HSE06 gives Au hopping between interstitial positions in tetragonal TiO$_2$ (P4$_2$/mnm) (rutile, q=+3) (remark: The test that the top is a first-order saddle didn't settle) an E$_m$ along [0 0 1] of 0.93 eV.

r²SCAN on a learned potential's paths predicts that migration of the Cl vacancy in monoclinic Tb$_5$O$_4$(SeO$_3$)$_2$Cl$_3$ (C2/m) (ion charge: -1, path: the easiest) has an activation energy for migration of 0.80 eV.

HSE06 predicts that Br migration by the vacancy mechanism in NaBr (rock-salt, charge +1) has a migration barrier for a nearest-neighbor hop of 4.21 Å of 0.72 eV.

CCSD(T) embedded in RPA+ gives C hopping between interstitial positions in GeO$_2$ (α-quartz, q=0) (remark: this method missed its lab check) an E$_m$ along [0 0 1] of 3.01 eV.

r²SCAN predicts that migration of the K vacancy in K$_2$S (antifluorite, q=-1) (remark: not checked against measurements) has a migration barrier for a nearest-neighbor hop of 3.70 Å of 0.30 eV.

RPA+ on r²SCAN's orbitals gives the In–vacancy pair moving on the Al sublattice in Al$_2$O$_3$ (corundum, q=-3) (remark: this method missed its lab check) a 3D migration barrier of 2.73 eV.

r²SCAN predicts that Fe migration by the interstitial mechanism in BN (F-43m) (zinc-blende, charge 0, unpaired electrons: 2) has a 3D migration barrier of 1.19 eV.

r²SCAN gives P hopping between interstitial positions in rhombohedral LiTaO$_3$ (R3c) (rhombohedral, q=+3) a (0 0 1) in-plane migration barrier of 3.62 eV and an E$_m$ (3D, upper bound) of 3.93 eV.

r²SCAN gives Ti hopping between interstitial positions in cubic ZnTe (F-43m) (zinc-blende, q=+1, unpaired electrons: 3) a 3D migration barrier of 1.41 eV.

r²SCAN on a learned potential's paths predicts that Sr hopping between interstitial positions in trigonal Sr$_5$Ta$_4$O$_{15}$ (P-3c1) (ion charge: 2, path: the easiest) has an activation energy for migration of 0.44 eV.

r²SCAN gives V migration by the interstitial mechanism in BAs (F-43m) (zinc-blende, charge 0, unpaired electrons: 1) (remark: If the spin changes on the way, to 3 unpaired electrons, the barrier in r2SCAN could be as low as 2.75 eV; If the spin changes on the way, to 3 unpaired electrons, the barrier in HSE06 could be as low as 2.60 eV) a 3D migration barrier of 3.06 eV.

HSE06 gives As hopping between interstitial positions in hexagonal BeO (P6$_3$mc) (wurtzite, q=-1) a 3D migration barrier of 1.01 eV.

r²SCAN+rVV10 on a learned potential's paths predicts that In hopping between interstitial positions in cubic ordered In$_{0.75}$Ga$_{0.25}$Sb (P-43m) (ion charge: 3, path: the easiest) has an activation energy for migration of 0.69 eV.

HSE06 gives the Sc–vacancy pair moving on the Zr sublattice in ZrO$_2$ (monoclinic, q=-5) (remark: The guest and the vacancy have formal charges of one sign, so they may repel, and be kept together only by the definition; this method missed its lab check) an E$_m$ along [0 0 1] of 2.40 eV.

HSE06 gives W hopping between interstitial positions in orthorhombic YF$_3$ (Pnma) (orthorhombic, q=+2, unpaired electrons: 2) an E$_m$ along [0 1 0] of 1.81 eV.

RPA+ on HSE06's orbitals gives Ti hopping between interstitial positions in HfSiO$_4$ (zircon-type, q=+4) (remark: r2SCAN's barrier changed by +0.55 eV from the smaller supercell to the larger, so it may not be converged in the cell's size; this method missed its lab check) an E$_m$ along [0 0 1] of 1.25 eV.

RPA+ on HSE06's orbitals predicts that the Si–vacancy pair moving on the Ga sublattice in GaAs (zinc-blende, q=-2) (remark: this method missed its lab check) has a 3D migration barrier of 2.50 eV.

r²SCAN gives Cu hopping between interstitial positions in CaF$_2$ (fluorite-type, q=+2, unpaired electrons: 1) (remark: this method missed its lab check) a 3D migration barrier of 2.04 eV.

HSE06 predicts that Zn hopping between interstitial positions in monoclinic ordered Hf$_{0.5}$Zr$_{0.5}$O$_2$ (Pc) (ordered ferroelectric, q=0) has an E$_m$ along [1 0 0] of 1.73 eV.

r²SCAN gives Cr hopping between interstitial positions in cubic ZnSe (F-43m) (zinc-blende, q=+1, unpaired electrons: 5) a 3D migration barrier of 0.37 eV.

HSE06 predicts that Hf hopping between interstitial positions in GaN (wurtzite, q=+2) (remark: In r2SCAN a form with the displaced host atom further from the guest, or the host further rearranged, lies up to 0.1 eV below the lowest compact form; this method missed its lab check) has an activation energy for migration in the (0 0 1) plane of 1.96 eV.

r²SCAN gives Ti hopping between interstitial positions in tetragonal SnO$_2$ (P4$_2$/mnm) (rutile, q=+4) (remark: The lowest form's or the saddle's largest moves, in the smaller cell and then in HSE06, add up to over 0.8 Å, so HSE06's value is less sure) an E$_m$ along [0 0 1] of 0.48 eV and an E$_m$ (3D, upper bound) of 1.60 eV.

r²SCAN gives Fe migration by the interstitial mechanism in HfO2 (polar orthorhombic, charge 0, unpaired electrons: 2) (remark: this method missed its lab check) an E$_m$ along [0 0 1] of 1.57 eV.

HSE06 gives the Ge–vacancy pair moving on the Ga sublattice in cubic GaP (F-43m) (zinc-blende, q=-2) a 3D migration barrier of 2.44 eV and a maximum saddle-point energy of jumps in which the solute moves of 2.44 eV.

RPA+ on r²SCAN's orbitals gives Pd hopping between interstitial positions in ZnS (zinc-blende, q=0) (remark: this method missed its lab check) a 3D migration barrier of 0.44 eV.

r²SCAN on a learned potential's paths predicts that O hopping between interstitial positions in inverse perovskite Ca$_3$SnO (ion charge: -2, path: the easiest) has an activation energy for migration of 0.62 eV.

HSE06 predicts that Be hopping between interstitial positions in tetragonal ZrSiO$_4$ (I4$_1$/amd) (zircon-type, q=+2) has an E$_m$ along [0 0 1] of 0.36 eV.

HSE06 predicts that W hopping between interstitial positions in AlN (wurtzite, q=+2, unpaired electrons: 2) (remark: this method missed its lab check) has an activation energy for migration in the (0 0 1) plane of 2.04 eV.

RPA+ on HSE06's orbitals gives Ru hopping between interstitial positions in Si (diamond-cubic, q=0, unpaired electrons: 2) (remark: By the program's test, r2SCAN's top is a crossing of two electronic states, and not a smooth saddle) a 3D migration barrier of 1.12 eV.

HSE06 on a learned potential's paths predicts that F migration by the interstitial mechanism in LaF3 (P-3c1) (charge: -1, path: the easiest) has an activation energy for migration of 0.07 eV.

RPA+ on r²SCAN's orbitals predicts that Cl hopping between interstitial positions in SrTiO$_3$ (tetragonal, q=+1) (remark: this method missed its lab check) has a 3D migration barrier of 1.70 eV.

HSE06 predicts that As migration by the interstitial mechanism in La2O3 (P-3m1) (hexagonal, charge -1) (remark: The lowest form's or the saddle's largest moves, in the smaller cell and then in HSE06, add up to over 0.8 Å, so HSE06's value is less sure) has a (0 0 1) in-plane migration barrier of 0.47 eV.